BSe, sheet, two layers, turned 180°, Se over a hollow
functional: DFT (LDA)
adhesion energy between the two layers: 0.105 J m-2